Computed values

With DFT (PBEsol), we obtain for SrSnS2 (space group P4/mmm) (on the lattice of CaSnS2) (remark: without LO-TO splitting) a highest Γ-point phonon frequency of 282 cm^-1.
With r2SCAN meta-GGA, we obtain for W₂B (ditungsten boride) (space group I4/mcm) (+3% uniaxial strain parallel to [100]) a density of electronic states g(E) within roughly 0.2 eV on either side of the Fermi level of 0.545 states/eV per atom, an energy relative to the unstrained structure of 14.37 meV atom⁻¹ and an applied uniaxial stress (σ > 0 for tension) of 12.01 GPa.
Calculations on HgPbZn₃S₃Te₂ (space group Cm) with r2SCAN meta-GGA yield a volume of 26.5 Å³/atom.
Calculations on AgCuSn (space group Imm2) with HSE06 hybrid DFT yield a density of electronic states g(E) within roughly 0.2 eV on either side of the Fermi level of 0.248 states/eV per atom and a Fermi velocity averaged over the Fermi surface of 11.47 10⁵ m/s.
With r2SCAN meta-GGA, we obtain for ordered Sn₀.₉Si₀.₁ (space group R3m) a volume of 33.7 Å³/atom.
Calculations on RbTaOI₂Br₂ (space group C2) with rVV10 yield a G_H of 13.33 GPa, an isotropic Young's modulus in the Voigt–Reuss–Hill (VRH) scheme of 33.18 GPa, a highest Gamma-point phonon wavenumber of the calculated cell of 477.3 cm^-1, a mixing energy relative to RbTaOBr₄ and RbTaOI₄ in the C2 structure of 0.857 meV atom⁻¹, an isotropic Poisson ratio (VRH) of 0.245 and a longitudinal acoustic velocity (polycrystalline average) of 2.720 km s⁻¹.
Calculations on MgZr₂Cu (space group P4mm) with DFT (PBEsol) yield a Debye temperature from elastic constants of 315.9 K.
With MS-B86bl, we obtain for CsYSeTe (space group R3m) an electron band mass of 0.52 m_e.
With r2SCAN meta-GGA, we obtain for ScTaGa (space group P4/nmm) a density of electronic states g(E) within roughly 0.4 eV on either side of the Fermi level of 0.582 states/eV per atom.
With DFT (PBEsol), we obtain for Mg₂CdO₃ (space group P-3m1) a single-crystal elastic constant C33 of 301.7 GPa, a single-crystal elastic constant C44 of 72.94 GPa, an isotropic Poisson ratio (VRH) of 0.269, a longitudinal acoustic velocity (polycrystalline average) of 6.950 km s⁻¹, a shear sound speed (polycrystalline) of 3.908 km s⁻¹ and a Debye temperature from elastic constants of 589.9 K.
With PET-OMat-S (machine-learned potential), we obtain for Ti₆HfNb₂In₃ (space group Cmmm) a lowest ω_opt(Γ) (< 0 if imaginary) of 48.82 cm^-1.
With AM05, we obtain for Hf2NbBi (space group P4/mmm) a Debye temperature from elastic constants of 263.1 K.